- beta-SiC, (110) facet, 15.4 Å slab, dangling bonds saturated with H: GGA-PBEsol electron affinity χ 3.5 eV
- ordered GaP$_{0.2}$As$_{0.8}$ [R3m], (11$\bar{2}$0) facet, slab thickness = 7.9 Å: optB88-vdW electron affinity χ 4.1 eV
- ordered Ga$_{0.5}$Al$_{0.5}$N, film with its surfaces parallel to the (11$\bar{2}$0) planes, approximately 8 Å thick: DFT-LDA electron affinity χ 3.9 eV
- zinc-blende InP [F$\bar{4}$3m], (110) facet, slab thickness = 8.4 Å: HSE06@PBE electron affinity χ 3.7 eV; vs measured: electron affinity 4.38 eV (single crystal, (110) face, photoelectric threshold minus gap)
- ZnHgCdS$_3$ [P3m1], (11$\bar{2}$0) facet, slab thickness = 6.0 Å: GGA-PBE electron affinity χ 4.2 eV
- chalcopyrite CdGeAs$_2$, (110) facet, slab thickness = 4.2 Å: r²SCAN electron affinity χ 4.4 eV
- rutile GeO2 [P42/mnm], (110) surface, 9.4 Å film: GGA-PBEsol electron affinity χ 6.3 eV
- SnSi$_2$ [Imma], (100) facet, 4.0 Å slab, dangling bonds saturated with H: r²SCAN electron affinity χ 3.4 eV